Simulation summary

DFT-r2SCAN gives Pt₂PdLa (P4/mmm) an electrons per atom (filled shells, Pt 5d) of 9.0 and a band centre from the Fermi level (filled shells, Pt 5d) of -2.68 eV. r²SCAN+rVV10 predicts that PuLa₃Cs₄Te₈ (R3̄m) has an electrons per atom (filled shells, Pu 5f) of 5.3, a band centre from the valence band top (filled shells, Pu 5f) of -0.63 eV, an electrons per atom (filled shells, Te 5s) of 1.7, a band centre from the valence band top (filled shells, Te 5s) of -10.09 eV, an electrons per atom (filled shells, Te 5p) of 4.8 and a band centre from the valence band top (filled shells, Te 5p) of -1.56 eV. DFT-r2SCAN predicts that CuPt₂La (R3̄m) has an electrons per atom (filled shells, Cu 3d) of 9.7 and a band centre from the Fermi level (filled shells, Cu 3d) of -2.51 eV. DFT-r2SCAN predicts that CuNiBaAs₂ (I4̄m2) has an electrons per atom (filled shells, As 4s) of 1.8, a band centre from the Fermi level (filled shells, As 4s) of -11.28 eV, an electrons per atom (filled shells, As 4p) of 4.2 and a band centre from the Fermi level (filled shells, As 4p) of -3.34 eV. r²SCAN+rVV10 predicts that NiBa₂SbN (P4/mmm) has an electrons per atom (filled shells, Sb 5p) of 4.4, a band centre from the Fermi level (filled shells, Sb 5p) of -1.77 eV, an electrons per atom (filled shells, N 2p) of 4.4 and a band centre from the Fermi level (filled shells, N 2p) of -3.71 eV. DFT-r2SCAN gives Ba2Pd4Sn3As (P-4m2) an electrons per atom (filled shells, Sn 5p) of 2.9, a band centre from the Fermi level (filled shells, Sn 5p) of -2.61 eV, an electrons per atom (filled shells, As 4s) of 1.8, a band centre from the Fermi level (filled shells, As 4s) of -10.85 eV, an electrons per atom (filled shells, As 4p) of 3.8 and a band centre from the Fermi level (filled shells, As 4p) of -2.96 eV. DFT-r2SCAN gives Sc₈AsP₃Te₃ (R3̄m) an electrons per atom (filled shells, Sc 3d) of 1.9, a band centre from the Fermi level (filled shells, Sc 3d) of -2.60 eV, an electrons per atom (filled shells, As 4s) of 1.6, a band centre from the Fermi level (filled shells, As 4s) of -11.37 eV, an electrons per atom (filled shells, As 4p) of 4.1 and a band centre from the Fermi level (filled shells, As 4p) of -3.25 eV. DFT-r2SCAN predicts that GaTiNi₂ (P6₃/mmc) has an electrons per atom (filled shells, Ni 3d) of 8.8, a band centre from the Fermi level (filled shells, Ni 3d) of -2.38 eV, an electrons per atom (filled shells, Ti 3d) of 2.9, a band centre from the Fermi level (filled shells, Ti 3d) of -2.50 eV, an electrons per atom (filled shells, Ga 4s) of 1.3 and a band centre from the Fermi level (filled shells, Ga 4s) of -7.52 eV. r²SCAN+U predicts that TaTi₂Sr₃O₉ (P3̄m1) has an electrons per atom (filled shells, Ti 3d) of 2.1, a band centre from the Fermi level (filled shells, Ti 3d) of -5.44 eV, an electrons per atom (filled shells, Ta 5d) of 2.5, a band centre from the Fermi level (filled shells, Ta 5d) of -6.98 eV, an electrons per atom (filled shells, O 2p) of 5.1 and a band centre from the Fermi level (filled shells, O 2p) of -5.50 eV. r²SCAN+U gives LaNiO₄ (P1̄) an electrons per atom (filled shells, O 2p) of 4.6 and a band centre from the valence band top (filled shells, O 2p) of -3.13 eV. DFT-r2SCAN gives NiZr₃Sb₇ (Pnma) an electrons per atom (filled shells, Zr 4d) of 3.2, a band centre from the Fermi level (filled shells, Zr 4d) of -2.29 eV, an electrons per atom (filled shells, Ni 3d) of 8.9, a band centre from the Fermi level (filled shells, Ni 3d) of -2.20 eV, an electrons per atom (filled shells, Sb 5s) of 1.6 and a band centre from the Fermi level (filled shells, Sb 5s) of -9.54 eV. r²SCAN+rVV10 gives C₁₂H₁₂Cl₃N₂Sb (P1̄) an electrons per atom (filled shells, Sb 5s) of 1.9, a band centre from the valence band top (filled shells, Sb 5s) of -7.01 eV, an electrons per atom (filled shells, Sb 5p) of 1.7, a band centre from the valence band top (filled shells, Sb 5p) of -3.68 eV, an electrons per atom (filled shells, Cl 3p) of 5.5 and a band centre from the valence band top (filled shells, Cl 3p) of -2.10 eV. DFT-r2SCAN predicts that PuTh₂P₃ (Immm) has an electrons per atom (filled shells, P 3p) of 3.6 and a band centre from the Fermi level (filled shells, P 3p) of -2.99 eV. DFT-r2SCAN gives LaPdZn11 (C2/m) an electrons per atom (filled shells, La 5d) of 3.3, a band centre from the Fermi level (filled shells, La 5d) of -2.05 eV, an electrons per atom (filled shells, La 4f) of 0.2, a band centre from the Fermi level (filled shells, La 4f) of -1.88 eV, an electrons per atom (filled shells, Pd 4d) of 9.5 and a band centre from the Fermi level (filled shells, Pd 4d) of -3.48 eV. r²SCAN+rVV10 predicts that CuLaPCl (R3̄m) has an electrons per atom (filled shells, La 5d) of 1.9, an electrons per atom (filled shells, La 4f) of 0.2, a band centre from the valence band top (filled shells, La 4f) of -2.19 eV, an electrons per atom (filled shells, Cu 3d) of 9.7, a band centre from the valence band top (filled shells, Cu 3d) of -2.55 eV and an electrons per atom (filled shells, P 3p) of 4.0. r²SCAN+rVV10 gives BaZrBi2 (R-3m) an electrons per atom (filled shells, Bi 6p) of 4.1 and a band centre from the Fermi level (filled shells, Bi 6p) of -2.16 eV. DFT-r2SCAN gives AuRh₅Fe₄ (P4/mmm) an electrons per atom (filled shells, Fe 3d) of 6.4, a band centre from the Fermi level (filled shells, Fe 3d) of -3.97 eV, an electrons per atom (filled shells, Rh 4d) of 8.4, a band centre from the Fermi level (filled shells, Rh 4d) of -2.98 eV, an electrons per atom (filled shells, Au 5d) of 9.7 and a band centre from the Fermi level (filled shells, Au 5d) of -4.10 eV. DFT-r2SCAN gives CaSrOTe (P4/nmm) an electrons per atom (filled shells, O 2p) of 5.4, a band centre from the valence band top (filled shells, O 2p) of -1.98 eV, an electrons per atom (filled shells, Te 5s) of 1.8, a band centre from the valence band top (filled shells, Te 5s) of -9.68 eV, an electrons per atom (filled shells, Te 5p) of 5.4 and a band centre from the valence band top (filled shells, Te 5p) of -1.23 eV. DFT-r2SCAN gives Hf2VAuN (P4/mmm) an electrons per atom (filled shells, N 2p) of 4.1 and a band centre from the Fermi level (filled shells, N 2p) of -5.77 eV. r²SCAN+U predicts that ULiNaF₆ (P4₂nm) has an electrons per atom (filled shells, U 6d) of 1.1, a band centre from the valence band top (filled shells, U 6d) of -5.68 eV, an electrons per atom (filled shells, U 5f) of 2.7, a band centre from the valence band top (filled shells, U 5f) of -1.21 eV, an electrons per atom (filled shells, F 2p) of 5.5 and a band centre from the valence band top (filled shells, F 2p) of -4.86 eV. DFT-r2SCAN predicts that Ir₃Nd₂Ge₅ (Ibam) has an electrons per atom (filled shells, Ge 4p) of 2.7 and a band centre from the Fermi level (filled shells, Ge 4p) of -3.86 eV. r²SCAN+rVV10 gives InZnRbCl₆ (P3̄1c) an electrons per atom (filled shells, In 5p) of 1.4, an electrons per atom (filled shells, Cl 3p) of 5.6 and a band centre from the valence band top (filled shells, Cl 3p) of -1.21 eV. DFT-r2SCAN gives Eu3Sb5O12 (I-43m) an electrons per atom (filled shells, Eu 5d) of 1.1, a band centre from the valence band top (filled shells, Eu 5d) of -3.40 eV, an electrons per atom (filled shells, Eu 4f) of 6.2, a band centre from the valence band top (filled shells, Eu 4f) of -1.26 eV, an electrons per atom (filled shells, Sb 5s) of 1.5 and a band centre from the valence band top (filled shells, Sb 5s) of -6.12 eV. DFT-r2SCAN predicts that HfZr2B6 (P6/mmm) has an electrons per atom (filled shells, Hf 5d) of 3.0, a band centre from the Fermi level (filled shells, Hf 5d) of -4.08 eV, an electrons per atom (filled shells, Zr 4d) of 3.0, a band centre from the Fermi level (filled shells, Zr 4d) of -3.87 eV, an electrons per atom (filled shells, B 2p) of 2.5 and a band centre from the Fermi level (filled shells, B 2p) of -5.02 eV.